Calculated properties

| Formula | Symmetry | System | Functional | Remark | Result | measured |
|---|---|---|---|---|---|---|
| SnS2 | - | neutral sulfur antisite on the tin site in a sheet, 36-atom cell | PBE | - | theoretical maximum gap around the Fermi energy 1.485 eV; theoretical E_gap (HOMO-LUMO) 1.485 eV | - |
| orthorhombic GaAlPAs | Pmm2 | neutral gallium vacancy, 32-atom cell | r2SCANh | doubtful: the moment doesn't fit the electron count, so bands are partly filled on this k-mesh | theoretical maximum gap around the Fermi energy 1.480 eV; theoretical E_gap (HOMO-LUMO) 0.000 eV; total spin moment per cell 0.500 μB; maximum local spin moment 0.065 μB | - |
| monoclinic ordered CdAs0.5P1.5 | C2 | neutral cadmium vacancy, 24-atom cell | HSE06 | - | theoretical maximum gap around the Fermi energy 1.265 eV; theoretical E_gap (HOMO-LUMO) 0.064 eV | - |
| orthorhombic Cs2Rb2Cl3Br | Pmm2 | under +0.8% of biaxial strain in the (100) plane ({110} on the underlying tetragonal axes) | PBEsol | - | theoretical maximum gap around the Fermi energy 4.348 eV; theoretical E_gap (HOMO-LUMO) 4.348 eV | - |
| tetragonal Al2AsPO8 | I-4 | - | r²SCAN | - | theoretical maximum gap around the Fermi energy 5.451 eV; theoretical E_gap (HOMO-LUMO) 5.451 eV | - |
| monoclinic AsSb3STe2Se3 | Cm | germanium at the antimony position (next to 2 S, 2 Se and 1 Te), 1 in 9 | LDA | - | theoretical maximum gap around the Fermi energy 0.334 eV; theoretical E_gap (HOMO-LUMO) 0.000 eV | - |
| HfO2 | P42/nmc | under -3% of biaxial strain in the (001) plane | HSE06 | - | theoretical maximum gap around the Fermi energy 6.373 eV; theoretical E_gap (HOMO-LUMO) 6.373 eV | HfO2 (phase not stated): band gap 5.6 eV (approximate, gate dielectric) |
| trigonal SbBN2 | P-3m1 | carbon at the nitrogen position (next to 3 Sb), 1 in 16 | rev-vdW-DF2 | doubtful | theoretical maximum gap around the Fermi energy 0.443 eV | - |
| tetragonal K3TaNb2O9 | P4mm | neutral niobium vacancy (site 2 of 2), 30-atom cell | PBEsol | doubtful: the moment doesn't fit the electron count, so bands are partly filled on this k-mesh | theoretical maximum gap around the Fermi energy 1.134 eV; theoretical E_gap (HOMO-LUMO) 0.000 eV | - |
| rhombohedral MnGeO3 | R3c | - | LDA | - | theoretical maximum gap around the Fermi energy 0.203 eV; theoretical E_gap (HOMO-LUMO) 0.000 eV | - |
| Hf3Zr2S9Se | Cm | P substituting for S (site 4 of 9), 1 in 18 | optB88-vdW | - | theoretical maximum gap around the Fermi energy 0.515 eV; theoretical E_gap (HOMO-LUMO) 0.000 eV | - |
| tetragonal Ag2AlGaS4 | I-4 | - | B3LYP | - | theoretical maximum gap around the Fermi energy 3.057 eV; theoretical E_gap (HOMO-LUMO) 3.057 eV | - |